Simulation summary

When the (110) surface of NbVRu2 (P4/mmm) (4.1 Å film) is calculated with r²SCAN+rVV10, the work function Φ is 4.5 eV.

We ran DFT (LDA) on a (11-20)-oriented film of Ti6GaN (about 12 Å thick (on the ordered crystal's own axes)) and found that its work function Φ is 3.9 eV.

We ran BLYP on Au_{Ag} in LaPt4Ag (#216) (1 in 4) and found that its ΔE_sub is -0.1 eV.

We ran PET-OMat-S (machine-learned potential) on the (100) face of AgCuS (#62) (4.0 Å film) and found that its surface energy γ is 0.6 J m-2.

We ran DFT-HSE06 on the (010) face of SrSnS2 (#8) (5.9 Å film) and found that its surface energy γ is 0.2 J m-2.

When a (110) film of InMnI3 (about 8 Å thick (on the ordered crystal's own axes)) is calculated with DFT-HSE06 (remark: not the ground state), the net magnetization is 1.0 μB/atom.

When Pb substituting for Al (next to 6 Al and 6 Nb) in Nb3Al5 (P4/mmm) (1 in 20) is calculated with DFT-r2SCAN, the electronic density of states near the Fermi level (within about 0.4 eV) is 0.433 states/eV per atom.

We ran DFT-r2SCAN on the (001) surface of ZrTiO4 (P21) (15.3 Å film) and found that its electron affinity is 1.2 eV.

When Pb2CdSnTe4 (#160) is calculated with DFT-HSE06, the mean atomic volume is 32 Å³ per atom.

We ran HSE12+SOC on MgZrSb (#129) and found that its theoretical energy band gap is 0.0 eV.

When neutral V_{Pt} (next to 2 Mo, 6 Ni and 4 Pt) in MoPt6Ni5 (#65) (36-atom cell) is calculated with DFT-r2SCAN, the mean outward NN displacement Δr around the defect is -0.079 angstrom and the maximum change in position of a host atom is 0.111 angstrom.

We ran HISS on a (11-20) film of Rb2K2BeAs2 (about 8 Å thick (on the ordered crystal's own axes), with Mg for the outermost Be) and found that its electron affinity is 2.3 eV.